DFT results

Calculations on a free pair of neutral helium and iodine atoms (lowest electronic state found, relative to the separate atoms) with scalar-relativistic LDA (remark: not checked against measurements) yield an interaction energy (0.35 Å apart) of 639.6 eV, an interaction energy (0.4 Å apart) of 459.7 eV, an interaction energy (0.45 Å apart) of 341.8 eV, an interaction energy (0.5 Å apart) of 260.4 eV, an interaction energy (0.6 Å apart) of 158.0 eV and an interaction energy (0.7 Å apart) of 97.92 eV. Calculations on a free pair of neutral phosphorus and osmium atoms (lowest electronic state found, relative to the separate atoms) with scalar-relativistic LDA (remark: not checked against measurements; lacks spin-orbit coupling, which matters here) yield an interaction energy (0.9 Å apart) of 190.7 eV, an interaction energy (1 Å apart) of 116.5 eV, an interaction energy (1.1 Å apart) of 70.50 eV, an interaction energy (1.2 Å apart) of 42.18 eV, an interaction energy (1.3 Å apart) of 24.32 eV and an interaction energy (1.4 Å apart) of 12.36 eV.